At the GGA-PBEsol level, the band of the O-H stretch of OH bonded to Hf and Si (one mode per cell) at the reacting site after the step Hf-O-H* + SiH3(NiPr2) → Hf-O-SiH3* + HNiPr2 (earlier: HfCl4 binds at O-H and loses Cl as HCl, then H2O replaces the grafted group's Cl with OH, releasing HCl (three times)) on α-cristobalite SiO2(101) with 4.9 single silanols per nm² (1.6 nm² cell) (remark: such values missed their lab check in r2SCAN+rVV10; the product may have lower forms) shows a band position (harmonic approximation) of 3536 cm-1.
According to GGA-PBEsol, the band of the bend of SiH bonded to three Si (4 modes per cell) at the reacting site after the step SiH2Cl2(g) → SiH2Cl* + Cl* (at two bonded surface atoms (bare Ge and bare Ge)) on otherwise H-covered Si(110) (1.3 nm² cell) (remark: the product may have lower forms) has a harmonic band position averaged over modes with intensities as weights of 585 cm-1.